{"formula": "Ba3SrTaNbS9", "sg": "P3m1", "xc": "PBE", "theoretical direct gap Eg,dir [eV]": 0.540}
{"formula": "FeSb", "sg": "P63/mmc", "case": "AFM, alternating (10-10) planes", "xc": "PBEsol", "mean density of states in a window of roughly ±0.4 eV centred on EF [states/eV per atom]": 0.839, "largest local spin magnetic moment μ_spin [μB]": 1.566, "E − EFM (reference started ferromagnetic) [meV per Fe atom]": -37.51}
{"formula": "Eu4Pd13Au9", "sg": "P-6m2", "xc": "PBE+U", "volume per atom [A^3/atom]": 21}
{"formula": "CaInNH2", "sg": "P-6m2", "xc": "PBE+D3(BJ)", "mass per unit volume [g cm⁻³]": 2.929, "mean distance to the closest neighbouring atom [Å]": 2.190, "length of lattice vector a [Å]": 3.534, "lattice parameter c [Å]": 8.961, "In-site bond length averaged over the 3 nearest neighbours [Å]": 2.040}